Calculated properties

With r2SCAN, with faces that a learned potential relaxed and DFT didn't, we obtain for CsIr3O6 (space group P63/m) an E_form of a 5 nm particle from MLFF-relaxed slabs not re-relaxed in DFT of -0.824 eV per atom.
With r2SCAN, with faces that a learned potential relaxed and DFT didn't, we obtain for Ti5N6 (space group Cmmm) an E_form of a 5 nm particle from MLFF-relaxed slabs not re-relaxed in DFT of -1.615 eV per atom.
With r2SCAN, with faces that a learned potential relaxed and DFT didn't, we obtain for BaVReO7 (space group P21) an E_form of a 5 nm particle from MLFF-relaxed slabs not re-relaxed in DFT of -2.407 eV per atom.
With r2SCAN+rVV10, with faces that a learned potential relaxed and DFT didn't, we obtain for Hf3Sn2S8 (space group Pbam) an E_form of a 5 nm particle from MLFF-relaxed slabs not re-relaxed in DFT of -1.324 eV per atom.
With r2SCAN+rVV10, with faces that a learned potential relaxed and DFT didn't, we obtain for BaCu2O4 (space group Pnma) an E_form of a 5 nm particle from MLFF-relaxed slabs not re-relaxed in DFT of -1.347 eV per atom.
With r2SCAN+rVV10, with faces that a learned potential relaxed and DFT didn't, we obtain for KHf12B16Bi7 (space group Pm) an E_form of a 5 nm particle from MLFF-relaxed slabs not re-relaxed in DFT of -0.647 eV per atom.
With PBEsol, with faces that a learned potential relaxed and DFT didn't, we obtain for Zr3GeO8 (space group I-42m) an E_form of a 5 nm particle from MLFF-relaxed slabs not re-relaxed in DFT of -2.932 eV per atom.
Calculations on TcB3O8 (space group P21) with r2SCAN+rVV10, with faces that a learned potential relaxed and DFT didn't yield an E_form of a 5 nm particle from MLFF-relaxed slabs not re-relaxed in DFT of -2.059 eV per atom.
Calculations on V3W (space group Fm-3m) (face: (1 0 0)) with r2SCAN, with faces that a learned potential relaxed and DFT didn't yield an E_form of a 5 nm particle from MLFF-relaxed slabs not re-relaxed in DFT of 0.304 eV per atom.
With r2SCAN, with faces that a learned potential relaxed and DFT didn't, we obtain for triple perovskite Ba3NiNb2O9 an E_form of a 5 nm particle from MLFF-relaxed slabs not re-relaxed in DFT of -2.832 eV per atom.
Calculations on TlBiGe2O6 (space group P-1) with r2SCAN, with faces that a learned potential relaxed and DFT didn't yield an E_form of a 5 nm particle from MLFF-relaxed slabs not re-relaxed in DFT of -1.461 eV per atom.
Calculations on K2Li4SrGe24P24 (space group P4/m) with r2SCAN+rVV10, with faces that a learned potential relaxed and DFT didn't yield an E_form of a 5 nm particle from MLFF-relaxed slabs not re-relaxed in DFT of -0.103 eV per atom.
Calculations on AlHfTe (space group P4/nmm) with r2SCAN, with faces that a learned potential relaxed and DFT didn't yield an E_form of a 5 nm particle from MLFF-relaxed slabs not re-relaxed in DFT of -0.365 eV per atom.
With r2SCAN+rVV10, with faces that a learned potential relaxed and DFT didn't, we obtain for K2MgSiS4 (space group I-42m) an E_form of a 5 nm particle from MLFF-relaxed slabs not re-relaxed in DFT of -1.301 eV per atom.
Calculations on KLaHf2Au4Ga4 (space group P-6m2) with r2SCAN+rVV10, with faces that a learned potential relaxed and DFT didn't yield an E_form of a 5 nm particle from MLFF-relaxed slabs not re-relaxed in DFT of -0.402 eV per atom.
Calculations on SnPBr (space group P41) with r2SCAN+rVV10, with faces that a learned potential relaxed and DFT didn't yield an E_form of a 5 nm particle from MLFF-relaxed slabs not re-relaxed in DFT of -0.321 eV per atom.